YMgZn (P-62m, hexagonal), structure optimized with r2SCAN by LAK + Boltzmann transport with a constant mean free path (remark: not checked against measurements) → transverse orbital magnetoresistance Δρ/ρ (averaged over three axes, with field times mean free path at 100 T nm) 2.8 %, transverse orbital magnetoresistance Δρ/ρ (averaged over three axes, with field times mean free path at 1000 T nm) 60 %, longitudinal orbital magnetoresistance Δρ/ρ (averaged over three axes, with field times mean free path at 100 T nm) 1.4 %, longitudinal orbital magnetoresistance Δρ/ρ (averaged over three axes, with field times mean free path at 1000 T nm) 27 %
gas-phase reaction Si(allyl)(OMe)3 → Si(OMe)3 + allyl by a collision-limit estimate on ωB97M-V//PBE0-D3(BJ) (remark: not checked against measurements) → log10 of an upper bound on the high-pressure rate constant in s⁻¹ (200 °C) -18.8, log10 of an upper bound on the high-pressure rate constant in s⁻¹ (300 °C) -12.1, log10 of an upper bound on the high-pressure rate constant in s⁻¹ (400 °C) -7.4
PSG with a 1:8 P:Si atomic ratio (modeled as Si32P4O74), reaction Si-O + HCl → Si-Cl + H-O of one molecule with one Si-O bond, single typical site: bond length 1.61 Å, Si under attack with 4 O neighbors, departing O with 2 Si neighbors and a bond angle of 158° by r2SCAN on r2SCAN+rVV10 geometries (remark: barely checked against measurements; the glass is a bond-switching model; probably about 0.2 eV too low, to judge by coupled cluster on molecules) → transition-state energy (relative to the free gas and the empty glass) 2.14 eV, activation barrier (from the molecule's lowest state beside the bond) 2.19 eV
surface-fluorinated bixbyite In2O3(111) (F coverage: 3.4 atoms/nm²), reaction In* + 3 F* + 2 Sn(acac)2(g) → In vacancy + InF(acac)2(g) + 2 SnF(acac)(g) at a top In atom (originally bonded to 3 O and 3 F), periodic surface cell, 1.78 nm² in area by HSE06-D3(BJ)//r2SCAN+rVV10 (remark: r2SCAN+rVV10 missed its lab check on which materials etch) → overall reaction energy per atom removed 4.41 eV
gaseous GeS, name: germanium monosulfide by CCSD(T)//ωB97X-D3(BJ) → vertical ionization energy 10.32 eV
interstitial B at the coincidence interface of tetragonal MoSi2(110) with Ti-terminated TiN(111), most stable interstitial site, one solute atom per 0.71 nm², matched at 4:9 surface cells, rotated by 0.1°, TiN strained by 0.9% and 0.6% by DFT (r2SCAN) (remark: not checked against measurements; an idealized interface, with no sites tried inside the TiN) → segregation energy from an interstitial site in bulk MoSi2 (negative if bound) -1.91 eV
reduced-density amorphous InGaZnO4 (ρ = 4.75 g cm⁻³), In atom (bonded to 5 O; 3.90 Å from the defect) at an O vacancy (charge +2; the missing O was bonded to 1 In and 2 Ga; nearest metals Ga at 1.9 Å, Ga at 2.0 Å, In at 2.4 Å, Ga at 3.3 Å and Ga at 3.5 Å) by DFT (r2SCAN) (remark: such values missed their lab check, which had only other elements; a learned potential made the glass) → quadrupole coupling C_Q of ¹¹⁵In -185 MHz, field-gradient asymmetry η 0.75
hydroxylated hexagonal La2O3(0001) (10.0 OH nm⁻²), reaction O-H* + AlMe2(OiPr) → O-AlMe(OiPr)* + CH4 (first ligand exchange), slab model with a 1.20 nm² lateral cell by HSE06-D3(BJ)//r2SCAN+rVV10 (remark: not checked against measurements) → adsorption energy before reaction (negative if bound) -3.14 eV, reaction energy (from the separated reactants to the separated products) -3.72 eV, reaction energy (from the separated reactants to the separated products, at the best site found) -3.95 eV, reaction energy (from the separated reactants to the adsorbed products, before desorption) -3.99 eV, desorption energy of the gaseous product 0.27 eV
diamond cubic Si, substitutional Tl atom (Tl(Si)), charge 0, spin 1/2, about C3v symmetry, nucleus: Si with 4 Si at 2.33 to 2.36 Å, 2.33 Å from the atom with the most spin, mean of 3 alike by DD-PBE0 on HSE06 geometries (remark: probably depends on the cell's size) → net spin on the atom (in its Voronoi cell) 0.018 electrons
4H-SiC (P63mc), Al on C's site, 4H polytype, hexagonal (h) C site, charge -1, no free-carrier scattering, 1e20 defects/cm³, averaged over directions by HSE06 (partly with r2SCAN force constants) + T-matrix and Boltzmann transport (remark: the same calculation in r2SCAN missed its lab check on dopants that give free carriers; the defect's scattering is probably a little low; from a small supercell, whose images affect the defect strongly) → lattice thermal conductivity at 200 K 373 W/(m K), lattice thermal conductivity at 400 K 154 W/(m K), lattice thermal conductivity at 600 K 103 W/(m K)
(111)-oriented CoSi2 with a bare surface ending in the atomic planes Si, Co, Si, C atom (bonded to 2 H and O, and to Si of the surface) of intact adsorbed HCHO, adsorption density 0.91 nm⁻² by RPBE ΔSCF on r2SCAN+rVV10 geometries (remark: its lab check passed, but had no case like this) → core-level C 1s binding energy (from the Fermi level, calibrated to one measured line) 285.02 eV
O vacancy with added N near the amorphous HfO2/amorphous In3GaZn2O8 interface, 0.0 Å into the a-HfO2 from interface 2 by hybrid DFT (HSE06) (remark: one site in one model) → net spin moment (charge state +4) 1 μB, length of the N atom's shortest bond, to O (charge state +4) 1.314 Å, intrinsic atomic orbital (IAO) charge of the N atom (charge state +4) 0.07 e, largest Hirshfeld spin of one atom, on N (charge state +4) 0.44 μB
AlN(10-10) slab with a single H adsorbed on every top-layer N and a single NH2 on every top-layer Al, band of the scissor of CH2 bonded to C and N (mixed with the antisymmetric deformation of CH3 bonded to C; antisymmetric deformation of CH3 bonded to N; 3 modes per cell) at the reacting site after the step N-H* + Hf(NEtMe)4 → N-Hf(NEtMe)3* + HNEtMe, computational cell 0.9 nm² in area by r2SCAN+rVV10 (remark: not checked against measurements; noisy force constants; the product may have lower forms) → infrared intensity (per cell, field normal to the surface) 1.4 km/mol
gaseous Al2(C7H17N2)2H4 (C7H17N2 has SMILES CN(C)CC(C)(C)C[NH-]), from the crystal with space group P21/c, 2 formula units per primitive cell, hypothetical packing copied from the Ga analogue by rev-vdW-DF2 → dipole moment 0.00 D, mean Al-N bond length 2.000 Å
zinc-blende GaP, W at the Ga position (W(Ga)), most stable geometry for each charge state by hybrid DFT (HSE06) (remark: not checked against measurements) → change in formation energy at a hydrostatic volume change of -1.5% (charge 0) 20 meV, change in formation energy at a hydrostatic volume change of +1.5% (charge 0) -18 meV, change in formation energy at -2% biaxial strain in the (001) plane in the most favourable orientation (charge 0) -16 meV, change in formation energy at +2% biaxial strain in the (001) plane in the most favourable orientation (charge 0) -63 meV, change in formation energy at -1% strain under uniaxial stress along [110] in the most favourable orientation (charge 0) -3 meV, change in formation energy at +1% strain under uniaxial stress along [110] in the most favourable orientation (charge 0) -14 meV
amorphous SiO2 surface carrying 4.1 × 10¹⁴ OH/cm², band of the torsion of OH bonded to Si (one mode per cell) at the reacting site before the step O-H* + Hf(NEtMe)4 → O-Hf(NEtMe)3* + HNEtMe, computational cell 1.5 nm² in area by rev-vdW-DF2 (remark: such values missed their lab check in r2SCAN+rVV10; one small patch, and a learned potential made the glass; less sure, as it couples to atoms that were held) → harmonic wavenumber 508 cm-1